Crystal & Symmetry & System & Theory & Remark & ¹⁷⁷Hf Fermi contact hyperfine interaction [MHz] & Axial part (A∥ − A_iso)/2 of the ¹⁷⁷Hf hyperfine tensor [MHz] \\
\hline
HfO2 & Pca21 & Sr on Hf's site next to a vacancy of O, charge +1, spin 1/2, on the O site with 3 Hf at a mean 2.10 Å, about C1 symmetry, nucleus: Hf with 7 O at 2.09 to 2.24 Å, 3.79 Å from the atom with the most spin & DD-PBE0 on HSE06 geometries & this charge is never the stable one; the electron may be partly the host's own; the isotropic part lacks core polarization & -10.2 & 1.12 \\